[PBE] tungsten chromium selenide WCrSe4 (P-6m2, hexagonal): average electron effective mass = 1.43 m_0
[PBEsol] Na2TeO3 (Pma2), +1.5% uniaxial strain along [100], other dimensions held: average electron effective mass = 1.00 m_0
[mBJ] jadeite (AlNaSi2O6), (001) plane strained biaxially by +1.5%: average electron effective mass = 0.49 m_0
[PBEsol] cubic LAO, (111) plane strained biaxially by -2.4%: average electron effective mass = 0.50 m_0
[AM05] SrBi2TiO6 (R32): average electron effective mass = 0.85 m_0
[PBEsol] ordered Sc0.75In0.25N (R-3m, rhombohedral), uniaxially strained by -4.5% along [0001]: average electron effective mass = 0.43 m_0
[LDA] scandium aluminum nitride Sc2AlN3 (C2/m, monoclinic): average electron effective mass = 0.27 m_0
[PBE] ordered Sn0.5Si0.5O2 (P-3m1, trigonal): average electron effective mass = 0.43 m_0
[r²SCAN] barium calcium titanium oxide BaCaTi2O6 (Fm-3m, cubic), (111) plane strained biaxially by +0.75% (remark: doubtful: the result may have an error that comes from the set-up or the analysis): average electron effective mass = 0.63 m_0
[PBE] SnGeO3 (C2/c, monoclinic): average electron effective mass = 0.40 m_0
[PBEsol] Pb3Hf2SnO9 (P3m1): average electron effective mass = 0.35 m_0
[r²SCAN] indium aluminum phosphide InAl5P6 (P3m1, trigonal): average electron effective mass = 0.41 m_0
[PBE] CdCsClI2 (Pmmm, orthorhombic), (010) plane strained biaxially by +0.5% (remark: doubtful): average electron effective mass = 0.26 m_0
[r2SCAN+rVV10] WMoTe4 (Pmma) (remark: doubtful): average electron effective mass = 0.48 m_0
[PBE] ZnSiN2 (zinc silicon nitride) (R3m, rhombohedral): average electron effective mass = 0.20 m_0
[PBEsol] ordered GaP0.75As0.25 (Amm2, orthorhombic): average electron effective mass = 0.33 m_0
[PBE] CSi2O6 (C222): average electron effective mass = 0.55 m_0
[PBE] ordered Zr0.25Ti0.75O2 (P-4m2, tetragonal): average electron effective mass = 0.69 m_0
[LDA] ordered W0.75Mo0.25O3 (P4mm, tetragonal), under 12 GPa (remark: doubtful: the gap is so narrow that the bands may be inverted): average electron effective mass = 0.21 m_0
[r²SCAN] TiSi2O6 (C222, orthorhombic) (remark: doubtful): average electron effective mass = 3.67 m_0
[PBEsol] BaSrTi2O6 (BST50) (Cm, monoclinic), +3% shear deformation between [100] and [010]: average electron effective mass = 0.63 m_0
[rev-vdW-DF2] B6N5P (R32, rhombohedral), under 2 GPa: average electron effective mass = 0.72 m_0
[PBE] sodium calcium lanthanum selenide Na3CaLaSe4 (P-43m, cubic): average electron effective mass = 0.86 m_0
[SCAN] scandium indium aluminum nitride Sc3In2Al3N8 (Cm, monoclinic), (010) plane strained biaxially by +0.75% (remark: doubtful): average electron effective mass = 1.40 m_0